{"formula": "SrLa2Se4", "sg": "Cmcm", "xc": "r²SCAN+rVV10 shifted to the HSE06 gap", "refractive index for 589 nm light polarised parallel to the a-axis": 2.67, "index of refraction along b at a wavelength of 589 nm": 2.66, "refractive index for 589 nm light polarised parallel to the c-axis": 2.60}
{"formula": "GaVSe3", "sg": "P21/m", "xc": "r²SCAN+rVV10 shifted to the HSE06 gap", "index of refraction along b at a wavelength of 589 nm": 2.01, "refractive index (589 nm, 16° from c)": 2.40, "index of refraction at 22° to the a-axis for a wavelength of 589 nm": 3.34}
{"formula": "Li2MgBr4", "sg": "Cmmm", "xc": "r²SCAN shifted to the HSE06 gap", "refractive index for 589 nm light polarised parallel to the a-axis": 1.84, "index of refraction along b at a wavelength of 589 nm": 1.84, "refractive index for 589 nm light polarised parallel to the c-axis": 1.85}
{"formula": "C14H7NaO8", "sg": "P-1", "xc": "r²SCAN+rVV10 shifted to the HSE06 gap", "index of refraction at 34° to the a-axis for a wavelength of 589 nm": 1.60, "refractive index (589 nm, 42° from c)": 2.11, "n(589 nm) at 46° from the b axis": 2.35}
{"formula": "ZrTiO4", "sg": "Cmmm", "xc": "r²SCAN shifted to the HSE06 gap", "refractive index for 589 nm light polarised parallel to the a-axis": 2.31, "index of refraction along b at a wavelength of 589 nm": 2.24, "refractive index for 589 nm light polarised parallel to the c-axis": 2.43, "expt.": "ZrTiO4 (Pbcn): refractive index 2.2 (film, at 500 nm)"}
{"formula": "AgFeF5", "sg": "C2/c", "xc": "r²SCAN+U shifted to the HSE06 gap", "index of refraction at 22° to the a-axis for a wavelength of 589 nm": 1.64, "refractive index (589 nm, 32° from c)": 1.88, "index of refraction along b at a wavelength of 589 nm": 2.04}
{"formula": "FeTiF6", "sg": "P-1", "xc": "r²SCAN+U shifted to the HSE06 gap", "n(589 nm) at 43° from the b axis": 1.63, "index of refraction at 45° to the a-axis for a wavelength of 589 nm": 1.84, "refractive index (589 nm, 46° from c)": 1.92}
{"formula": "Ba3PbTa2O9", "sg": "P-3m1", "xc": "r²SCAN shifted to the HSE06 gap+SOC", "RI at 589 nm (polarization ⊥ c)": 2.20, "refractive index for 589 nm light polarised parallel to the c-axis": 2.17}
{"formula": "monoclinic BaCO3", "xc": "r²SCAN shifted to the HSE06 gap", "index of refraction at 50° to the a-axis for a wavelength of 589 nm": 1.54, "index of refraction along b at a wavelength of 589 nm": 1.70, "refractive index (589 nm, 30° from c)": 1.71, "expt.": "BaCO3 (witherite, Pnma): refractive index 1.6 (powder, pigment, direction-averaged)"}
{"formula": "Ba5GeSb2", "sg": "Pnma", "xc": "r²SCAN+rVV10 shifted to the HSE06 gap", "refractive index for 589 nm light polarised parallel to the a-axis": 3.72, "index of refraction along b at a wavelength of 589 nm": 3.18, "refractive index for 589 nm light polarised parallel to the c-axis": 3.27}
{"formula": "YAgSiS4", "sg": "P21/m", "xc": "r²SCAN shifted to the HSE06 gap", "index of refraction along b at a wavelength of 589 nm": 2.42, "refractive index (589 nm, 39° from c)": 2.43, "index of refraction at 33° to the a-axis for a wavelength of 589 nm": 2.54}
{"formula": "ZrSnF6", "sg": "Cmme", "xc": "r²SCAN+rVV10 shifted to the HSE06 gap", "refractive index for 589 nm light polarised parallel to the a-axis": 1.79, "index of refraction along b at a wavelength of 589 nm": 1.77, "refractive index for 589 nm light polarised parallel to the c-axis": 1.74}